First-principles data

N,H-codoped polar orthorhombic ZrO₂ (Pca2_1) with N on 3.12% and H on 3.12% of the anion sites, stress-free, Zr32O60N2H2 cell, uniform polarization reversal with the polar and spacer layers swapping roles | r²SCAN+rVV10 (remark: this method missed its lab check; real films switch at far lower fields) | forward intrinsic coercive field (maximum-slope estimate from the switching path): 9.7 MV/cm | intrinsic switching field from the maximum slope of the energy path, backward: 4.7 MV/cm
polar orthorhombic (Pca21) ZrO2, (101) film at -2% biaxial strain, uniform polarization reversal through the tetragonal structure | r²SCAN+rVV10 (remark: this method missed its lab check; real films switch at far lower fields) | forward intrinsic coercive field (maximum-slope estimate from the switching path): 9.3 MV/cm | intrinsic switching field from the maximum slope of the energy path, backward: 9.4 MV/cm